Computed values

| Crystal | Symmetry | Case | Functional | Remark | Relaxation energy in charge state +1, from the equilibrium geometry of charge state 0 [eV] | S (q = +1, from the q = 0 geometry) | Accepting-mode phonon energy ħΩ for charge state +1, along the +1/0 configuration coordinate [meV] | Relaxation energy in charge state 0, from the equilibrium geometry of charge state +1 [eV] | S (q = 0, from the q = +1 geometry) | Accepting-mode phonon energy ħΩ for charge state 0, along the +1/0 configuration coordinate [meV] |
|---|---|---|---|---|---|---|---|---|---|---|
| rutile titania | P42/mnm | vanadium substituting for Ti, spin-polarized, total moment 0 μB at charge state +1 and 1 μB at charge state 0 | DD-r²SCAN | depends on the cell's size; such values missed their lab check | 1.13 | 28 | 34 | 1.32 | 40 | 29 |